cubic C4Ge3Si (P-43m, no. 215) / hybrid DFT (HSE06) (remark: doubtful: it includes the strain energy of another functional's geometry) / energy of mixing ΔE_mix (reference states: SiC and GeC, both in space group F-43m): 5.420 meV atom⁻¹